We ran DFT-HSE06 on Li2MnHfS4 [No. 10] and found that its calculated bandgap energy is 1.25 eV. When HfTi2Se4 [C2/m] is calculated with DFT-r2SCAN, the plasma frequency ω_p is 1.08 eV, the v_F,rms is 1.68 ×10⁵ m/s, the ρ_0λ product is 80.1 ×10⁻¹⁶ Ω m², the plasma frequency along the direction where it is lowest is 0.62 eV, the largest principal plasma frequency is 1.49 eV and the product of resistivity and electron mean free path along the most favourable axis is 45.2 ×10⁻¹⁶ Ω m². We ran r2SCAN+rVV10 on K2ZrS3 [Cmcm] and found that its d_NN(Zr–S) is 2.33 Å and its d_NN(K–S) is 3.15 Å. When Sc2CuAu2ZnAl2 [No. 115] is calculated with DFT-r2SCAN, the interband imaginary permittivity ε″ at 0.5 eV is 15, the interband imaginary permittivity ε″ at 0.75 eV is 24, the interband imaginary permittivity ε″ at 1 eV is 25, the interband imaginary permittivity ε″ at 1.25 eV is 28, the interband imaginary permittivity ε″ at 1.5 eV is 32 and the interband imaginary permittivity ε″ at 2 eV is 19.